Compound  Symmetry  System  Theory  Remark  Result
MoSe₂ bilayer in the fully eclipsed AA configuration (AbA AbA)  -  under a vertical pressure of 8 GPa, sites lettered from the bottom, anions in capitals  HSE06-D3(BJ) on r²SCAN+rVV10 geometries  not checked against measurements; sensitive to the layer spacing, which this method didn't relax  enthalpy relative to AbA BcB stacking 442.27 meV per unit cell
(001)Si/SiO₂ structure (model no. 2)  -  Si atom (bonded to 1 F at 1.58 Å and 3 O at 1.60 to 1.62 Å; bonded to the added F; 2.5 Å into the amorphous SiO2 from the interface) at an O vacancy with added 2 F (charge 0; 0.4 Å into the amorphous SiO2 from the interface) in a stack  hybrid DFT (HSE06)  one small model of the interface  ground-state intrinsic atomic orbital (IAO) charge on the silicon atom 1.89 e
the reaction MoF2* + H* → MoF* + HF* on Mo(321)  -  -  harmonic transition-state theory on r²SCAN+rVV10//rev-vdW-DF2  the same calculation in rev-vdW-DF2 missed its lab check on barriers; the path may rise further; only an estimate, as no saddle converged  log10(k_f/s⁻¹) at 200 °C, per site at unit coverages -10.4; log10(k_f/s⁻¹) at 300 °C, per site at unit coverages -6.4; log10(k_f/s⁻¹) at 400 °C, per site at unit coverages -3.6; log10 of the reverse reaction rate per site in s⁻¹ at unit coverages and 300 °C 7.5
dissociative electron capture by gaseous ZrH₂Cl to give ZrH₂⁻ and atomic chlorine  -  -  r²SCAN-D4//ωB97X-D3(BJ)  not checked against measurements; a structure keeps a stray imaginary mode  thermochemical threshold at 0 K 4.66 eV
W(CO)6 adsorbed on bare monoclinic HfO2(-111)  -  coverage 0.76 per nm², intact  RPBE-D3//r²SCAN+rVV10  not checked against measurements  ΔE_ads (negative means binding) -0.53 eV
β-Si3N4  P63/m  interstitial Ta, charge +2, spin 3/2, about S6 symmetry, nucleus: Ta with 6 N at 2.37 Å, part of the defect and with the most spin  hybrid DFT (HSE06)  -  integrated spin magnetization in the atom's Voronoi volume 2.245 electrons; N_s↑ − N_s↓ in the atom's PAW sphere 0.591 electrons; p-orbital spin population in the atom's PAW sphere -0.003 electrons; d-orbital spin population in the atom's PAW sphere 1.848 electrons; atomic f spin population ρ_f (PAW sphere) 0.001 electrons
cubic rhodium aluminide  Pm3̄m, no. 221  0.2 at.% excess Al  r²SCAN + transition-state theory with r²SCAN vibrations  this method missed its lab check on diffusion in compounds; a lower path may exist  -d ln D/d(1/k_BT) at 300 °C, D being the net-transport (not tracer) diffusivity of Rh 3.57 eV; log₁₀ of the Rh diffusivity for net mass transport (not the tracer diffusivity) in cm²/s at 100 °C -50.5; log₁₀ of the Rh diffusivity for net mass transport (not the tracer diffusivity) in cm²/s at 300 °C -33.7; log₁₀ of the Rh diffusivity for net mass transport (not the tracer diffusivity) in cm²/s at 400 °C -29.0; diffusion prefactor D_0 for net transport of rhodium, not tracer 0.005 cm²/s; activation volume describing the pressure dependence of the net-transport, non-tracer diffusivity of Rh 0.49 atomic volumes
reaction AlH2(acac)* → AlH(acac)* + H* on Al-terminated θ-CuAl2(001)  -  acac: acetylacetonate  rev-vdW-DF2  this method puts whole depositions too far uphill; the surface itself rearranges  ΔE_r (each adsorbed species calculated separately) 0.13 eV
(O₂)_i in low-density a-InGaZnO₄ (ρ = 4.75 g cm⁻³)  -  charge -2, as a peroxide ion, with O bonded to In at 2.11 Å, and O bonded to Zn at 1.89 Å, Ga at 2.09 Å  DFT (r2SCAN)  a learned potential made the glass; in a larger cell the conduction band may take its electrons  O–O bond distance 1.479 Å; wavenumber of the highest harmonic normal mode of the defect in a frozen host 875 cm⁻¹; mean Bader charge on those oxygen atoms -0.66 e
clean ruthenium (0001) surface  -  ordered monolayer of the phosphonic acid C4H11O3P (R-PO(OH)2 → RPO3* + H2, R = butyl), 3.17 molecules per nm², 1 per cell  BEEF-vdW on rev-vdW-DF2 geometries  this kind of calculation missed its lab check; such changes were mostly too negative  work function change upon coating -0.69 eV
the gas-phase dissociative ionization e⁻ + Zn(vinyl)2 → Zn(vinyl) + C2H3⁺ + 2 e⁻  -  -  r²SCAN-D4//ωB97X-D3(BJ)  not checked against measurements  thermochemical threshold at 0 K 12.03 eV
bare AlN(101̄0) surface  -  surface Al atom (bonded to 3 N, and to F of the adsorbate; 0.1 Å above the adsorbate-free surface's top heavy atom; Al-N 1.84 to 1.91 Å, Al-adsorbate F 1.71 Å; one of 2 alike) beside reacted WF6 (split into F4W (on Al and N) and 2 × F (on Al)), coverage 1.08 per nm²  PBEsol ΔSCF on r²SCAN+rVV10 geometries  its lab check passed, but had no case like this; other products may be lower  Al 2p3/2 chemical shift referenced to the substrate's own Al 2p3/2 line 0.93 eV
dissociation of adsorbed NH₂ into adsorbed NH and H on the Ni/Si-terminated NiSi(111) surface  -  -  optB88-vdW//rev-vdW-DF2  not checked against measurements  ΔE_r (each adsorbed species calculated separately) -0.23 eV
amorphous multicomponent oxide with In, Ga and Zn cations in a mole ratio of 1:3:6  -  O atom (bonded to 1 In, 1 Ga and 1 Zn; 2.84 Å from the defect) at an O vacancy holding one H (charge -1; as H on metal; the missing O was bonded to 1 Ga and 2 Zn; nearest metals Ga at 1.5 Å, Zn at 1.7 Å, Zn at 1.8 Å, Zn at 2.7 Å and Ga at 3.3 Å)  HSE06 on r²SCAN geometries  such values missed their lab check; a learned potential made the glass; metals trap two of the electrons, and in HSE06 such forms are almost never as stable as charge +1  ¹⁷O quadrupolar coupling constant C_Q 4.80 MHz
free-standing (011) slab of monoclinic (P21/c) Hf₀.₅Zr₀.₅O₂ with 8 cation layers  -  Hf and Zr in alternate planes, with 5 H2O taken up on each face per 38 Å² cell  r²SCAN+rVV10  not checked against measurements  cation layer 1–2 spacing (surface layer = 1, avg. of both sides) 1.581 Å; cation layer 2–3 spacing (surface layer = 1, avg. of both sides) 2.126 Å; cation layer 3–4 spacing (surface layer = 1, avg. of both sides) 1.569 Å; cation layer 4–5 spacing (surface layer = 1, avg. of both sides) 2.133 Å
gaseous Nb(OH)2⁻  -  triplet, anion of: dihydroxoniobium  B2GP-PLYP-D3(BJ)//ωB97X-D3(BJ)  the singlet is spin-contaminated, so the true gap is probably about twice this; spin-contaminated  E_el(S = 0) − E_el(S = 1) 0.19 eV
N on O's site in amorphous In-Ga-Zn oxide (In:Ga:Zn = 3:1:1)  -  at an O site originally bonded to Zn at 1.96 Å, Zn at 2.06 Å, In at 2.08 Å, Zn at 2.14 Å  hybrid DFT (HSE06)  a learned potential made the glass; not checked against measurements, and a related check on crystals missed; a single hole may be bound too weakly; one site in one model  effective correlation energy U 0.38 eV
NiAl (CsCl prototype), Σ5 (310)[001] symmetric tilt GB, W on Al site  -  substituting for Al 1.3 Å from the boundary plane, one solute atom per 0.78 nm²  DFT (r2SCAN)  not checked against measurements  solute segregation energy, referenced to a substitutional site in bulk NiAl (negative values favour segregation) 0.19 eV
polar orthorhombic (Pca21) Hf0.5Zr0.5O2 with In on 12.5% of the cation sites and Nb on 12.5% of the cation sites  -  stress-free, one quasi-random Hf12Zr12In4Nb4O64 cell, lowest unconstrained path found for polarization reversal in 32 formula units  DFT (r2SCAN)  not checked against measurements  ferroelectric switching barrier 37.6 meV per formula unit
N_O in amorphous In-Ga-Zn-O (In:Ga:Zn = 5:1:6)  -  at an O site originally bonded to In at 2.03 Å, Zn at 2.05 Å, In at 2.09 Å, Zn at 2.44 Å  hybrid DFT (HSE06)  a learned potential made the glass; not checked against measurements, and a related check on crystals missed; one site in one model  (+/-) charge transition level above the VBM 1.90 eV
amorphous In-Ga-Zn oxide (In:Ga:Zn = 4:2:3)  -  Zn atom (bonded to 4 O; 2.53 Å from the defect) at interstitial H (charge -1; as H on metal; nearest metals Ga at 1.8 Å, In at 1.8 Å, Zn at 2.5 Å, In at 2.8 Å and Ga at 2.8 Å)  HSE06 on r²SCAN geometries  such values missed their lab check; a learned potential made the glass; usually not the lowest form at this charge  ⁶⁷Zn NMR quadrupolar coupling parameter C_Q -42.7 MHz
4H-SiC  P63mc  Cu on C's site, 4H polytype, quasi-cubic (k) C site, charge +3, Cu relaxed off the site, no free-carrier scattering, 1e20 defects/cm³, averaged over directions  HSE06 (partly with r²SCAN force constants) + T-matrix and Boltzmann transport  the same calculation in r2SCAN missed its lab check on dopants that give free carriers; the defect's scattering is probably a little low; may not be converged in the phonon mesh; from a small supercell, whose images affect the defect strongly  lattice thermal conductivity at 300 K with defect scattering from force-constant changes only 181 W/(m·K)
cubic In₂PtLi  Fm3̄m, no. 225  r2SCAN structure  HSE06 + Boltzmann transport with a constant relaxation time  the same calculation in r2SCAN missed its lab check on Hall coefficients for a constant mean free path  ordinary R_H (295 K, B → 0) 1.69 ×10⁻¹⁰ m³/C
gaseous [BeI2]2  -  -  PBE0-D3(BJ)  -  dipole moment 0.01 D; HOMO eigenvalue -7.48 eV; computed E_gap (HOMO-LUMO) 6.13 eV; zero point energy 19.4 kJ mol⁻¹; S°(298 K) 433 J/(mol K); harmonic wavenumber of the most intense infrared absorption 673 cm⁻¹
gas-phase reaction Si(CH3)3(OCH3) + Si(OH)2(OSiH3)2 → Si(CH3)3(OSi(OH)(OSiH3)2) + CH3OH  -  second reactant: a molecular model of a geminal silanol; surface modeled: silica  ωB97X-D3(BJ)  -  activation entropy at 298 K and 1 bar relative to the separated reactants on the singlet surface -215.0 J/(mol K); vibrational zero-point component of Δ‡H on the singlet PES referenced to the separated reactants 5.9 kJ mol⁻¹
gas-phase dissociative electron attachment e⁻ + GeH3(NMe2) → GeH2(NMe2) + H⁻  -  -  ωB97M-V//ωB97X-D3(BJ)  not checked against measurements  thermochemical threshold at 0 K 2.57 eV
the reaction CH3CHCH3* → CH3CCH3* + H* on N/Ti-terminated TiN(100)  -  -  harmonic transition-state theory on optB88-vdW//rev-vdW-DF2  the same calculation in rev-vdW-DF2 missed its lab check on barriers  log10(k_1/s⁻¹), forward step, T = 200 °C -3.7; log10(k_1/s⁻¹), forward step, T = 300 °C -0.7; log10(k_1/s⁻¹), forward step, T = 400 °C 1.5; log10 of the reverse reaction rate per site in s⁻¹ at unit coverages and 300 °C 12.1
amorphous SiO₂ with 4.1×10¹⁴ OH/cm²  -  reaction Ru(C6H6)(chd) → Ru(C6H6)* + chd (Ru(C6H6)(chd) = (benzene)(1,3-cyclohexadiene)ruthenium) at a full inhibitor layer of (dimethylamino)trimethylsilane (bound by SiMe3(NMe2) + H* → SiC3H9* + C2H7N; 2.8 per nm²), 1.45 nm² cell  rev-vdW-DF2//r²SCAN+rVV10  not checked against measurements; a higher saddle may lie on the way; from a constrained structure, not a true saddle; one patch of a glass that a learned potential made; the constraint may raise the top; the slab has a lower form; the true top may be higher  E_TS − E(separated reactants) 4.22 eV; E_TS − E_IS, with the adsorbed state as initial state (IS) 4.77 eV; change in transition-state energy on inhibition, inhibited minus uninhibited, most favourable site on each surface 3.50 eV
decomposition of the SiN adsorbate to N and Si adatoms on aluminum-terminated RuAl(100)  -  -  r²SCAN+rVV10//rev-vdW-DF2  the same calculation in rev-vdW-DF2 missed its lab check  energy barrier for the surface reaction from the adsorbed initial state 1.28 eV
V_O near the m-HfO₂(001)/a-SiO₂ interface  -  2.5 Å into the monoclinic HfO2 from interface 1, total charge 0, reaction: among the atoms of the O vacancy + H2, a step that breaks Hf-H and forms Hf-H and Hf-H  HISS  one path at one site in one model; a more direct path may be much lower; a doubtful saddle; no saddle lies above both ends; the path dips below its end; the products have a lower arrangement; not checked against measurements  E_TS − E_FS 1.00 eV
Sn2 cluster adsorbed on clean MgO(100)  -  lowest form found, unreacted with the surface  rev-vdW-DF2  the same calculation in r2SCAN+rVV10 missed its lab check  energy released per atom when isolated adatoms aggregate into the cluster (positive if exothermic) 0.95 eV; binding energy of one atom to the rest of the adsorbed cluster, relative to an isolated adatom (positive if bound) 1.90 eV
H-terminated Si(001)-(2×1) under +1.5% biaxial strain  -  neutral Sn atom on Si's site, 2.44 nm² cell  rev-vdW-DF2//r²SCAN+rVV10  r2SCAN+rVV10 missed its lab check  segregation energy from the ninth atomic layer to the top atomic layer (negative if favourable) -0.10 eV; segregation energy from the ninth atomic layer to the second atomic layer (negative if favourable) -0.19 eV; segregation energy from the ninth atomic layer to the third atomic layer (between the dimer rows) (negative if favourable) -0.28 eV; segregation energy from the ninth atomic layer to the third atomic layer (under a dimer row) (negative if favourable) 0.10 eV; segregation energy from the ninth atomic layer to the fourth atomic layer (between the dimer rows) (negative if favourable) -0.20 eV; segregation energy from the ninth atomic layer to the fourth atomic layer (under a dimer row) (negative if favourable) 0.16 eV